First-principles data

Within RPBE, Ir self-diffusion along the Σ5 (001) twist grain boundary in fcc Ir (remark: the same calculation in r2SCAN missed its lab check) is found to have a vacancy formation energy of Ir of 1.08 eV.